Simulation summary

formula	symmetry	system	functional	result
Lu2RhAu3In2	P-4m2	-	r²SCAN	formation energy -0.71 eV per atom
ScZnKTe<sub>3</sub>	Cmcm, no. 63	-	r²SCAN	density 4.69 g/cm³; energy above competing phases 9 meV/atom; cohesive energy 3.36 eV/atom
half-Heusler SnPdTi	F-43m, no. 216	-	r²SCAN	formation energy -0.64 eV per atom
hollandite-type V<sub>4</sub>KO<sub>8</sub>	-	double counting: following, kelvin: 600	PBEsol+DMFT at 600 K, paramagnetic	paramagnet's gap by DMFT 0.0 eV; mass enhancement by DMFT 3.1; electronic heat capacity coefficient γ by DMFT, per formula unit 113.8 mJ/(mol K²); paramagnet's largest lasting local moment along one axis by DMFT 1.1 μB; largest instantaneous local moment along one axis by DMFT 1.68 μB